Q: What does rev-vdW-DF2 give for RhF6 adsorbed on Rh(111) already carrying 15.9 Zn adatoms per square nanometre (1.01 nm² cell) (remark: it may split as it lands)?
A: The net atoms-in-molecules (AIM) charge of the adsorbate is -2.15 e, the work function shift upon adsorption is 2.08 eV and the ω_max of the adsorbate (harmonic) is 605 1/cm.